Calculated properties

isolated Ti adatom on the bare TiC(100) surface, unreacted with the surface by RPBE (remark: the same calculation in r2SCAN+rVV10 missed its lab check) -> binding energy against the free atom (positive if bound) 3.57 eV
a single Ru adatom on chlorinated monoclinic HfO2(-111), with 2.3 terminal Cl and 6.9 bridging Cl per nm², including any reaction with the surface by HSE06+D3(BJ)//r²SCAN+rVV10 (remark: the same calculation in r2SCAN+rVV10 missed its lab check; may include a change of the surface itself; it reacts with the surface, and a lower structure may well be missing) -> binding energy against the free atom (positive if bound) 3.31 eV